Calculations on a-Ga2O3 with interstitial O (at a site where it rests at charge 0 as a peroxide ion, with O bonded to Ga at 1.93 Å, Ga at 2.05 Å, and O bonded to Ga at 1.85 Å, Ga at 2.02 Å) with HSE06 (remark: a learned potential made the glass; not checked against measurements, and a related check on crystals missed; one site in one model) yield a (0/2−) defect level above the top of the valence band of 1.85 eV.
Calculations on one Pd atom on free-standing graphene with a divacancy whose 4 rim atoms each carry one H with rev-vdW-DF2 on r2SCAN+rVV10 geometries (remark: the same calculation in r2SCAN+rVV10 missed its lab check) yield a binding energy at the most stable site, relative to the free atom (positive = bound) of 1.62 eV, an ETS − E_free atom for penetration through the sheet of -0.46 eV, a most favourable site energy, adatom on the perfect sheet taken as zero of -0.31 eV and an ETS for penetration vs. adatom on the pristine sheet of 0.84 eV.
With CCSD(T)//ωB97X-D3(BJ), we obtain for gaseous NsBu2 (name: di-sec-butylaminyl radical) an adiabatic electron affinity Eea of 0.90 eV.
Calculations on interstitial H next to interstitial O in alpha-Al2O3 [R-3c] (charge +1) with r2SCAN (remark: such values missed their lab check) yield an initial-state O 1s core-level binding energy shift relative to the pristine crystal for an atom 0.7 Å from the defect center of 3.00 eV, an initial-state O 1s core-level binding energy shift relative to the pristine crystal for an atom 1.7 Å from the defect center of 1.91 eV, an initial-state O 1s core-level binding energy shift relative to the pristine crystal for an atom 1.8 Å from the defect center of 2.49 eV, an initial-state O 1s core-level binding energy shift relative to the pristine crystal for an atom 2.2 Å from the defect center of 0.40 eV, an initial-state O 1s core-level binding energy shift relative to the pristine crystal for an atom 2.3 Å from the defect center of 0.47 eV and an initial-state O 1s core-level binding energy shift relative to the pristine crystal for an atom 2.4 Å from the defect center of 0.83 eV.
Calculations on BaOs4Sb12 [Im-3] (r2SCAN structure) with r2SCAN+SOC + Boltzmann transport with a constant mean free path (remark: the same calculation in r2SCAN missed its lab check) yield an ordinary Hall coefficient R0 in the weak-field limit at 295 K (negative for electron-like carriers) of 3.16 ×10⁻¹⁰ m³/C.
With ωB97M-V//r2SCAN+rVV10, we obtain for EtI adsorbed on bare monoclinic WO3(001) (coverage 0.92 per nm², intact) (remark: not checked against measurements) an energy of adsorption, negative when adsorption is favorable of -0.82 eV.
Calculations on a short-circuited metal-insulator-metal stack (metal: Mo(110), insulator: wurtzite AlN(0001)) (8 cation planes thick, bcc Mo strained to fit the film, abrupt single-domain model, planes counted from the interface that the polarization points away from) with r2SCAN+rVV10 (remark: not checked against measurements) yield a LDOS at EF (cation plane 7) of 0.0041 per eV per cation and a LDOS at EF (cation plane 8) of 0.024 per eV per cation.
Calculations on the Br–Bi pair (neutral atoms, isolated) (lowest electronic state found, head-on collision, by centre-of-mass energy) with scalar-relativistic LDA (remark: not checked against measurements) yield a r_min(E = 300 eV) of 0.968 Å, a r_min(E = 1000 eV) of 0.718 Å and a r_min(E = 3000 eV) of 0.521 Å.